Fe7Co4Ga [P-1]; r2SCAN+DMFT at 600 K with a fixed double counting; resistivity's change with a tenth of the assumed scattering rate: 6 %; paramagnet's power factor at 600 K by DMFT: 0.1 μW/(cm K²); paramagnet's electronic thermal conductivity at 600 K by DMFT: 15.4 W/(m K)
Sr3Au2 [R-3], (11-26) surface; r2SCAN meta-GGA; work function: 2.7 eV
Li2In5 [P4/mbm]; r2SCAN meta-GGA; phonon-limited resistivity at 300 K along the best direction in r2SCAN: 17.56 μΩ cm
β-V2O5; r2SCAN+rVV10; shear modulus: 48 GPa; Young's modulus: 115 GPa
Zn2GeTe4 [I-42m]; strained cells' stresses (r2SCAN+rVV10); longitudinal modulus, as AMSET was given it: 61 GPa
Y4Zr3O12 [P-1]; MPB, on r2SCAN with the gap of HSE06; least pitch of two waveguides at 450 nm: 802 nm
Zn3MnS4 [P3m1]; r2SCAN+U; largest atomic moment: 4.24 μB; magnetisation: 0.00 T; lead of parallel spins over the best other order: -83 meV per magnetic atom
NbAs [I41md]; r2SCAN+rVV10; width of the hyperbolic range of photon energy: 0.00 eV; chroma C*: 3; lightness L*: 75; redness a*: 2; yellowness b*: 3; share of sunlight that a flat surface absorbs: 49 %